Computed values

Crystal & Case & Functional & Remark & Result \\
\hline
a regular Si-Si bond near the interface of SiO2 on Si(001) (model 3) & 1.6 Å into the Si from interface 1, total charge 0, reaction: Si-Si + H2O → Si-OH + H-Si & r2SCAN meta-GGA & one path at one site in one model; may include a change elsewhere in the stack; not checked against measurements & energy of the initial state with respect to the neutral site plus free H$_2$O -0.04 eV; transition-state energy, E$_{TS}$, with the bare neutral site and H$_2$O in the gas phase as the energy zero 2.89 eV; E$_{FS}$ − E(site⁰) − E(H$_2$O, gas) -0.33 eV \\
vacant O site near the interface of SiO$_2$ on 4H-SiC (0001) and (000-1) & 3.1 Å into the amorphous SiO2 from interface 1, the Si face, (0001), of 4H-SiC against SiO2, total charge 0, reaction: Si-Si + H2O → Si-OH + H-Si & HSE06 hybrid DFT & one path at one site in one model; not checked against measurements & energy of the initial state with respect to the neutral site plus free H$_2$O 0.07 eV; E$_{FS}$ − E(site⁰) − E(H$_2$O, gas) -0.73 eV \\